Formula & Space group & Functional & Remark & Result \\
\hline
zirconium rhodium silicide (Zr$_3$Rh$_4$Si$_4$) & No. 71 & r2SCAN & - & electronic density of states at the Fermi level N(E$_F$) 0.51 per eV per atom \\
CaBiBS$_4$ & No. 12 & HSE06 & - & theoretical E$_g$ 2.56 eV \\
BaNd2CoS5 & I4/mcm & HSE06 & 4f levels left out & theoretical E$_g$ 2.26 eV \\
BaAgAuSnSe$_4$ & No. 5 & r2SCAN+rVV10 & - & electron m* at 12° relative to the c axis 0.25 m_e; effective mass of electrons at an angle of 12° to the normal of the (100) plane 0.39 m_e; effective mass of electrons along the crystallographic b axis 0.57 m_e \\
BaS4O13 & C2/c & r2SCAN & - & rigidity modulus 12.5 GPa; Young modulus 31.4 GPa; Poisson's ratio ν 0.26; mass density 2.99 g/cm³; bulk modulus (K) 19.6 GPa; universal anisotropy index (5G_V/G$_R$ + K$_V$/K$_R$ − 6) 1.5 \\
Mg$_4$IrAg$_3$ intermetallic & No. 123 & r2SCAN & - & imaginary dielectric function ε$_2$ (interband only) at 3 eV 7.3; imaginary dielectric function ε$_2$ (interband only) at 5 eV 3.4 \\
LiCrV(PO$_4$)$_2$F$_2$ & No. 1 & r2SCAN + SOC & - & orbital moment per Cr atom for M ∥ [1 −0.03 0.32] -0.028 μB; orbital moment per V atom for M ∥ [1 −0.03 0.32] -0.018 μB; orbital moment per Cr atom for M ∥ [0.13 1 0.80] -0.028 μB; orbital moment per V atom for M ∥ [0.13 1 0.80] -0.020 μB \\
indium titanium chloride (In$_2$TiCl$_5$) & No. 8 & r2SCAN+U+rVV10 & - & hole effective density of states (Nv) at 300 K 1.9e+20 cm⁻³; energy separation to the next valence band of the same spin 0.67 eV; absolute VBM↑–VBM↓ separation 0.64 eV \\
Ra$_2$Ca$_2$Sb$_2$O & No. 139 & r2SCAN+rVV10 & - & formation enthalpy -1.82 eV atom⁻¹ \\
ScRhPdSn intermetallic & No. 216 & r2SCAN & - & N(E$_F$) with SOC 0.58 per eV per atom \\
rubidium indium chromium bromide (RbIn$_2$CrBr$_6$) & No. 14 & r2SCAN+U+rVV10 & - & unsigned quadrupole coupling constant (QCC) of In 37.3 MHz; frequency of the uppermost In NQR line 6.20 MHz; electric field gradient V$_{zz}$ at Cr 0.84 ×10²¹ V/m²; EFG asymmetry (Cr) 0.65; unsigned quadrupole coupling constant (QCC) of Cr 3.04 MHz; frequency of the uppermost Cr NQR line 1.62 MHz \\
CoNi$_2$ intermetallic & No. 12 & r2SCAN & - & closest Co–Co contact distance 2.42 Å; closest Ni–Ni contact distance 2.43 Å \\